C11b MoSi2 with Ni substituted on Mo sites at the (112)[1-10] symmetric tilt grain boundary, area per solute atom of 0.82 nm²
functional: r2SCAN
remark: not checked against measurements
Rice-Wang ΔW_sep per solute, most favorable free-surface site on either side of the fracture (< 0 embrittling): -1.69 eV
change in work of separation per area, solute in the most favourable surface site on either side of the fracture: -0.33 J/m^2
fracture-surface segregation energy, lowest over the sites of both surfaces, relative to substitutional solute in bulk MoSi2 (negative = attractive): -2.43 eV

gas-phase dissociation InMe2(SiH3)⁺ → InMe2 + SiH3⁺
functional: ωB97M-V//ωB97X-D3(BJ)
remark: not checked against measurements
energy change on dissociation at 0 K: 2.70 eV

4H-carborundum, O–O defect pair (O_i–O_i), 4H polytype, charge -1, spin 1/2, about C1 symmetry, nucleus: Si with 2 O at 1.63 to 1.75 Å and 3 C at 1.87 to 1.95 Å, 1.95 Å from the atom with the most spin
functional: HSE06
remark: this charge is never the stable one; the isotropic part lacks core polarization
²⁹Si isotropic hyperfine coupling constant: 16.8 MHz
axial spin-dipolar term b of the ²⁹Si A-tensor (A∥ = a_iso + 2b): -4.43 MHz

gas-phase reaction MgCp2 + HF → MgCpF + CpH
functional: ωB97M(2)//PBE0-D3(BJ)
remark: not checked against measurements
heat of reaction at 298 K (ΔH, negative if exothermic): -24.1 kJ mol⁻¹

a bilayer of α-In2Se3 (fourfold side up) on α-In2Se3 (fourfold side down) in AbBcA BaCcB stacking, sites lettered from the bottom, anions in capitals
functional: rev-vdW-DF2 with spin-orbit coupling
remark: not checked against measurements; a layer's own planes slip at some shifts, so it may keep its form only by symmetry
average electrostatic potential at the top-layer atoms relative to the bottom-layer atoms: 33.0 mV

Si(100)-(2×1) with every dimer capped by one OH and one H, the OH groups aligned on one side of the row, surface Si atom (bonded to O and 2 Si, and to O of the adsorbate; 1.4 Å below the adsorbate-free surface's top heavy atom) beside reacted butanal (inserted into a surface Si-Si bond), areal coverage of 0.85 per square nanometer
functional: HSE06 ΔSCF on r2SCAN+rVV10 geometries
remark: other products may be lower
Si 2p3/2 core-electron binding energy (CEBE) from the adsorbate-free substrate's vacuum level on a scale anchored to one measured line: 105.28 eV
Si 2p3/2 core-level shift with respect to the substrate line: 1.59 eV

C (carbon) in Fd-3m, (100) biaxial tension, equal in-plane strains, zero out-of-plane normal stress
functional: r2SCAN
stored elastic energy when biaxially strained by 24%: 1510.7 meV per atom
stored elastic energy when biaxially strained by 26%: 1702.0 meV per atom
stored elastic energy when biaxially strained by 28%: 1894.6 meV per atom
stored elastic energy when biaxially strained by 30%: 2087.1 meV per atom
stored elastic energy when biaxially strained by 32%: 2278.4 meV per atom

bare amorphous HfO2 surface, etch step *Hf + *OH + HBr(g) → *Hf-Br + H2O(g) (HBr turning OH into H2O; once the site has reacted with 1 HBr), 1.19 nm² slab cell
functional: rev-vdW-DF2//r2SCAN+rVV10
remark: not checked against measurements; one patch of a glass that a learned potential made
initial-state adsorption energy E_ads (negative values indicate binding): -0.61 eV
reaction energy ΔE = E(separated products) − E(separated reactants): 0.95 eV
energy of reaction at the most favorable site found, from isolated reactants to desorbed products: 0.45 eV
energy of reaction from the isolated reactants to the adsorbed products, without desorption: 0.22 eV

CH3CHCHCH2 on the (211) surface of rhodium
functional: RPBE//rev-vdW-DF2
remark: the same calculation in rev-vdW-DF2 missed its lab check
formation energy with CH4(g) and H2(g) as reference states: 3.12 eV

low-density non-crystalline InGaZnO4 (mass density 4.75 g/cm³), Zn atom (bonded to 4 O; 2.93 Å from the defect) at interstitial H (charge -1; as a hydroxyl; nearest metals Ga at 2.3 Å, Zn at 2.4 Å, In at 2.6 Å, Zn at 2.9 Å and In at 3.0 Å)
functional: r2SCAN
remark: such values missed their lab check; a learned potential made the glass; metals trap two of the electrons, and in HSE06 such forms are almost never as stable as charge +1; the sign means little, as η is near 1
⁶⁷Zn C_Q: 9.0 MHz
electric field gradient asymmetry parameter: 0.93

α-cristobalite SiO2(101) with 4.9 F per nm², etch step (*O)2SiF2 + COF2(g) → (*O)SiF3 + *OCOF (COF2 breaking the Si-O back bond; once the site has reacted with 1 HF), 1.63 nm² cell
functional: r2SCAN+rVV10
outward dipole moment of the cell with the products adsorbed, relative to the unreacted surface: -0.04 e Å

monoclinic gallium sesquioxide, Au interstitial
functional: r2SCAN with HSE06 band edges
remark: a lower state may be missing; a further charge may be stable
maximum stable charge state: 3 e
lowest thermodynamically stable charge state: 1 e